DFT results

gas-phase ion-pair formation e⁻ + MeCH=NH → CH2CHNH⁺ (rearranged) + H⁻ + e⁻, parent molecule: ethanimine by ωB97M-V//ωB97X-D3(BJ) (remark: not checked against measurements) -> reaction threshold energy from thermochemistry at 0 K 11.22 eV
Ni2Si [Pnma], free-standing 0.49 nm thick (100) film, 12 atomic layers, both faces Ni-terminated and cut 0.63 Å above the next Ni layer, 300 K, current along [001] by r²SCAN (remark: not checked against measurements) -> ballistic conductance per unit width 5.37 G₀/nm, ballistic conductance per unit cross-sectional area 0.843 ×10¹⁵ S/m², ballistic conductance per unit area normalised by its bulk value 1.40, conductivity relative to bulk at the same constant relaxation time 1.12
•Ge≡Ge3 defect near the GeO2/Ge(001) interface, 0.9 Å into the Ge from interface 1, total charge +1, reaction: Ge-H + H on an anion → bare Ge + H2 by HISS (remark: one path at one site in one model; not checked against measurements) -> ΔE = E_final − E_initial 1.45 eV
Ta(HF)(NH)* → Ta(NH)* + HF* on TaN(10-11) (ε phase, N-term.) by harmonic transition-state theory on rev-vdW-DF2 (remark: this method missed its lab check on barriers; the barrier may be far too high, as the path may not begin at the reactant's lowest pose; only an estimate, as no saddle converged; a reactant or product has no intact minimum; further bonds break past the saddle) -> 200 °C forward rate constant, log10(k/s⁻¹) 7.6, 300 °C forward rate constant, log10(k/s⁻¹) 8.7, 400 °C forward rate constant, log10(k/s⁻¹) 9.4
electron-impact cracking of Si(O)H(OH) gas to SiO(OH)⁺ + H + 2e⁻ by r2SCAN-D4//ωB97X-D3(BJ) (remark: not checked against measurements) -> reaction threshold energy from thermochemistry at 0 K 12.83 eV
Ge (Fd-3m) with N on 0.463% of the Ge sites (2.0×10²⁰ cm⁻³), periodic array of neutral dopants, at the undoped r2SCAN lattice, no spin-orbit coupling, conduction band edge taken at L by TASK on r2SCAN geometries (remark: not checked against measurements) -> shift of the valence band maximum on doping, referenced to the host atomic cores -0.025 eV, unfolded weight at the valence band edge Ev 97 %, N character at the top of the valence band 0.6 %, ΔEC on doping (host-core aligned) 0.019 eV, retained spectral weight at the conduction band minimum (CBM) 89 %, N-projected weight of the conduction-band edge 0.7 %
dissociation of an isolated OsS3 molecule into OsS2 and S⁻ upon capture of a free electron by B2GP-PLYP-D3(BJ)//ωB97X-D3(BJ) (remark: not checked against measurements) -> reaction threshold energy from thermochemistry at 0 K 3.29 eV
Cl solute atom at the [1-10]-axis Σ3 symmetric tilt CSL boundary on the (111) plane of bcc Mo, 1 solute atom per 0.69 nm² by PBEsol (remark: only its sign in r2SCAN was checked against measurements) -> effect of solute on work of separation, per solute atom, Rice-Wang (positive = cohesion-enhancing, negative = embrittling), ground-state solute site on either fracture surface -3.91 eV